DFT results

Calculations on cubic SrMg4Sc (space group F-43m) (+2.4% [110] uniaxial strain, lateral dimensions fixed) with DFT (PBEsol) yield a theoretical E_gap of 0.00 eV.